We ran the relaxation of a second structure type (r2SCAN+rVV10) on PdH in Fm-3m and found that its DFT bandgap difference (zinc blende minus original structure) is 0.00 eV and its volume difference of the zinc-blende polymorph relative to the original structure is 7.8 %.
When rock-salt AgI is calculated with the relaxation of a second structure type (r2SCAN+rVV10), the DFT bandgap difference (zinc blende minus original structure) is 0.67 eV and the volume difference of the zinc-blende polymorph relative to the original structure is 23.8 %.